{"formula": "Ba2PtTiO6", "sg": "Fm-3m", "xc": "G₀W₀@r²SCAN", "onset energy of fast electron-initiated impact ionization (G0W0) [eV]": 4.9, "calculated G₀W₀ QP energy gap taken as input to the ionization rates [eV]": 2.56, "onset energy of fast impact ionization for holes (G0W0) [eV]": 4.6, "G_0W_0 lifetime τ_e at E − E_CBM = 15 eV [fs]": 1.28}
{"formula": "Zn2AlPN4", "sg": "Pmn21", "xc": "G₀W₀@r²SCAN", "onset energy of fast electron-initiated impact ionization (G0W0) [eV]": 10.3, "calculated G₀W₀ QP energy gap taken as input to the ionization rates [eV]": 4.58, "onset energy of fast impact ionization for holes (G0W0) [eV]": 8.8, "G_0W_0 lifetime τ_e at E − E_CBM = 15 eV [fs]": 1.47}
{"formula": "LiZnGaO3", "sg": "Cmc21", "xc": "G₀W₀@r²SCAN", "onset energy of fast electron-initiated impact ionization (G0W0) [eV]": 11.9, "calculated G₀W₀ QP energy gap taken as input to the ionization rates [eV]": 3.56, "onset energy of fast impact ionization for holes (G0W0) [eV]": 13.9, "G_0W_0 lifetime τ_e at E − E_CBM = 15 eV [fs]": 3.27}
{"formula": "MoTe2", "sg": "P63/mmc", "xc": "G₀W₀@r²SCAN", "onset energy of fast electron-initiated impact ionization (G0W0) [eV]": 2.9, "calculated G₀W₀ QP energy gap taken as input to the ionization rates [eV]": 0.95, "onset energy of fast impact ionization for holes (G0W0) [eV]": 2.8, "G_0W_0 lifetime τ_e at E − E_CBM = 15 eV [fs]": 0.53, "observed": "band gap = 1.0 eV (2H, indirect, bulk)"}
{"formula": "CaGa2P2", "sg": "P2/m", "xc": "G₀W₀@r²SCAN", "onset energy of fast electron-initiated impact ionization (G0W0) [eV]": 4.8, "onset energy of fast impact ionization for holes (G0W0) [eV]": 5.0, "G_0W_0 lifetime τ_e at E − E_CBM = 15 eV [fs]": 0.41, "calculated G₀W₀ QP energy gap taken as input to the ionization rates [eV]": 1.54}
{"formula": "ZrBr2", "sg": "P63/mmc", "xc": "G₀W₀@r²SCAN", "onset energy of fast electron-initiated impact ionization (G0W0) [eV]": 3.4, "calculated G₀W₀ QP energy gap taken as input to the ionization rates [eV]": 1.13, "onset energy of fast impact ionization for holes (G0W0) [eV]": 5.6, "G_0W_0 lifetime τ_e at E − E_CBM = 15 eV [fs]": 0.51}
{"formula": "Sr2PbTiO6", "sg": "P21/c", "xc": "G₀W₀@r²SCAN", "onset energy of fast electron-initiated impact ionization (G0W0) [eV]": 9.1, "onset energy of fast impact ionization for holes (G0W0) [eV]": 6.9, "G_0W_0 lifetime τ_e at E − E_CBM = 15 eV [fs]": 1.28, "calculated G₀W₀ QP energy gap taken as input to the ionization rates [eV]": 3.53}
{"formula": "CdTiSnS4Cl2", "sg": "P3m1", "xc": "G₀W₀@r²SCAN", "onset energy of fast electron-initiated impact ionization (G0W0) [eV]": 5.7, "calculated G₀W₀ QP energy gap taken as input to the ionization rates [eV]": 1.56, "onset energy of fast impact ionization for holes (G0W0) [eV]": 3.3, "G_0W_0 lifetime τ_e at E − E_CBM = 15 eV [fs]": 0.65}